First-principles data

## Au(PCl3)Cl(cr), molecular crystal, SG P21/c, 4 f.u./primitive cell
rev-vdW-DF2 results
remark: this method missed its lab check on differences between like compounds; melting and decomposition are ignored; this functional's sublimation energies depend on the pseudopotentials
log10 of the vapor pressure in Pa (25 °C): -1.7
log10 of the vapor pressure in Pa (75 °C): 0.6
log10 of the vapor pressure in Pa (125 °C): 2.3
log10 of the vapor pressure in Pa (175 °C): 3.7
sublimation temperature at a vapor pressure of 1 Torr: 391 K

## fluorinated m-ZrO2(-111) with 18.0 F/nm², ligand transfer F* + CCl4 → Cl* + CFCl3, which hands Cl to a top Zr atom (originally bonded to 5 F and 3 O), surface unit cell of 1.33 nm²
r2SCAN+rVV10 results
remark: other bonds change too; the product has a lower form; the starting site has a lower form; the surface is metastable, as it has a lower form
zero-point correction to the reaction energy (from the separated reactants to the separated products): 0.02 eV